Simulation summary

| compound | case | method | remark | result |
|---|---|---|---|---|
| Mo interstitial in a-SiO2 | charge +1, Fermi level at the gap centre, ⟨lowest-energy site⟩ averaged over the simulation cells | PBEsol on r2SCAN geometries | not checked against measurements; a learned potential made the glass; this method may prefer other sites | E_sol vs. bulk Mo 5.17 eV; E_sol (ref. free Mo atom) -1.94 eV |
| an extra Li atom in amorphous Si2N2O | charge 0, mean over cells' lowest sites | r2SCAN | not checked against measurements; a learned potential made the glass; an electronic state is unsure; the guest binds to a flaw of the glass in some cells; charge or spin leaves the guest in some cells | E_sol vs. bulk Li -0.99 eV; E_sol (ref. free Li atom) -2.56 eV |